First-principles data

- C12H5N5O2S6 (space group P-1): r2SCAN+rVV10 C–H nearest-neighbor distance 1.08 Å, O–N nearest-neighbor distance 1.23 Å, C–N nearest-neighbor distance 1.33 Å, shortest C–C distance 1.34 Å, N–S nearest-neighbor distance 1.61 Å, C–S nearest-neighbor distance 1.72 Å
- La2Ge3Si (space group Fmmm): r2SCAN meta-GGA Ge–Si nearest-neighbor distance 2.42 Å, La–Ge nearest-neighbor distance 3.20 Å
- Ti3CuGa2 (space group P4/mmm): r2SCAN meta-GGA Ti–Cu nearest-neighbor distance 2.69 Å, shortest Ga–Ga distance 2.79 Å, shortest Ti–Ti distance 2.79 Å
- Ag2Se2O7 (space group P2_1/c): r2SCAN meta-GGA Se–O nearest-neighbor distance 1.63 Å, Ag–O nearest-neighbor distance 2.37 Å
- YbOsSi (space group P4/nmm): r2SCAN meta-GGA Os–Si nearest-neighbor distance 2.43 Å, Yb–Os nearest-neighbor distance 2.97 Å
- BiNb2Ti (space group Cmcm): r2SCAN meta-GGA Ti–Nb nearest-neighbor distance 2.82 Å, shortest Nb–Nb distance 2.86 Å, Ti–Bi nearest-neighbor distance 2.93 Å
- Np2KRb3Te6 (space group C2/m): r2SCAN+rVV10 Np–Te nearest-neighbor distance 2.92 Å, K–Te nearest-neighbor distance 3.41 Å, Rb–Te nearest-neighbor distance 3.50 Å
- ZnNi4 (space group R-3m): r2SCAN meta-GGA shortest Ni–Ni distance 2.45 Å, shortest Zn–Zn distance 2.51 Å
- Hf4Ir5Zn (space group P4/mmm): r2SCAN meta-GGA Hf–Ir nearest-neighbor distance 2.74 Å, Ir–Zn nearest-neighbor distance 2.74 Å
- MnPt12Sn3 (space group P4/mmm): r2SCAN meta-GGA Mn–Pt nearest-neighbor distance 2.77 Å, shortest Pt–Pt distance 2.77 Å, Pt–Sn nearest-neighbor distance 2.82 Å
- C2H6NaO3PSe (space group P2_1/c): r2SCAN+rVV10 H–C nearest-neighbor distance 1.09 Å, C–O nearest-neighbor distance 1.44 Å, P–O nearest-neighbor distance 1.50 Å, C–Se nearest-neighbor distance 1.96 Å, Na–O nearest-neighbor distance 2.25 Å
- AlMn3Ta2 (space group P6_3/mmc): r2SCAN meta-GGA shortest Mn–Mn distance 2.39 Å, Mn–Al nearest-neighbor distance 2.52 Å, Ta–Mn nearest-neighbor distance 2.89 Å
- MnTlRbBr4 (space group P2_1/m): r2SCAN+U+rVV10 Mn–Br nearest-neighbor distance 2.48 Å, Tl–Br nearest-neighbor distance 3.28 Å, Rb–Br nearest-neighbor distance 3.37 Å
- MnAsO4 (space group Cmmm): r2SCAN+U As–O nearest-neighbor distance 1.84 Å, Mn–O nearest-neighbor distance 1.89 Å
- RbCoNbS3 (space group P21/m): r2SCAN meta-GGA Co–S nearest-neighbor distance 2.24 Å, Nb–S nearest-neighbor distance 2.42 Å, Rb–S nearest-neighbor distance 3.25 Å
- Tl5At3Br2 (space group C2/m): r2SCAN+rVV10 Tl–Br nearest-neighbor distance 3.28 Å, Tl–At nearest-neighbor distance 3.51 Å
- Sn4Cs3Br12 (space group Im-3m): r2SCAN+rVV10 Sn–Br nearest-neighbor distance 2.84 Å, Cs–Br nearest-neighbor distance 3.95 Å
- LaPd6Au (space group P4/mmm): r2SCAN meta-GGA shortest Pd–Pd distance 2.74 Å, La–Pd nearest-neighbor distance 2.84 Å, Pd–Au nearest-neighbor distance 2.84 Å
- CdCaSbI (space group R-3m): r2SCAN+rVV10 Cd–Sb nearest-neighbor distance 2.86 Å, Ca–I nearest-neighbor distance 3.15 Å
- In8IrSc2 (space group P4/mmm): r2SCAN meta-GGA Ir–In nearest-neighbor distance 2.73 Å, shortest In–In distance 3.02 Å, Sc–In nearest-neighbor distance 3.14 Å
- Ga2Cu3Sc (space group P6_3/mmc): r2SCAN meta-GGA Cu–Ga nearest-neighbor distance 2.45 Å, Sc–Cu nearest-neighbor distance 2.73 Å
- NbTiY2Ge2 (space group P-4m2): r2SCAN meta-GGA Nb–Ge nearest-neighbor distance 2.76 Å, Ti–Ge nearest-neighbor distance 2.76 Å, Y–Ge nearest-neighbor distance 2.96 Å
- VO5As (space group Cc): r2SCAN meta-GGA V–O nearest-neighbor distance 1.57 Å, As–O nearest-neighbor distance 1.67 Å
- InHfIr2 (space group I4/mmm): r2SCAN meta-GGA Ir–Hf nearest-neighbor distance 2.82 Å, Ir–In nearest-neighbor distance 2.82 Å
- Cu2VHfGe4 (space group P4mm): r2SCAN meta-GGA Cu–Ge nearest-neighbor distance 2.45 Å, shortest Ge–Ge distance 2.60 Å, V–Ge nearest-neighbor distance 2.66 Å, Hf–Ge nearest-neighbor distance 2.73 Å
- Zn8Ir4Sr (space group I4/mmm): r2SCAN meta-GGA Ir–Zn nearest-neighbor distance 2.57 Å, Sr–Zn nearest-neighbor distance 2.87 Å
- RbPaNpO6 (space group Imma): r2SCAN meta-GGA Np–O nearest-neighbor distance 2.04 Å, Pa–O nearest-neighbor distance 2.14 Å, Rb–O nearest-neighbor distance 3.34 Å
- InNiNaCl6 (space group P-31c): r2SCAN+U Ni–Cl nearest-neighbor distance 2.42 Å, In–Cl nearest-neighbor distance 2.53 Å, Na–Cl nearest-neighbor distance 2.83 Å
- VCa2SrF8 (space group P2/m): r2SCAN+U V–F nearest-neighbor distance 2.12 Å, Ca–F nearest-neighbor distance 2.28 Å, Sr–F nearest-neighbor distance 2.40 Å
- AlRuCoSc (space group F-43m): r2SCAN meta-GGA Co–Al nearest-neighbor distance 2.64 Å, Sc–Ru nearest-neighbor distance 2.64 Å
- MoAgCsBr6 (space group C2): r2SCAN+U+rVV10 Mo–Br nearest-neighbor distance 2.59 Å, Ag–Br nearest-neighbor distance 2.63 Å, Cs–Br nearest-neighbor distance 3.54 Å
- DyMnCu4P3 (space group Pnma): r2SCAN meta-GGA Cu–P nearest-neighbor distance 2.33 Å, Mn–P nearest-neighbor distance 2.45 Å, Dy–P nearest-neighbor distance 2.85 Å